Calculated properties

MS1 gives orthorhombic BeBr3Cs in No. 36 a hole mass (harmonic mean over directions) of 2.002 m_e.